Calculated properties

Q: What does PBE+D3(BJ) give for a 2D sheet of AlGaO3 (R3m) (2L) (remark: doubtful)?
A: The work function φ is 4.14 eV.

Q: What does r²SCAN+rVV10 give for the (110) Mo2WTa surface (Fm-3m) (9.0 Å slab)?
A: The work function φ is 4.73 eV.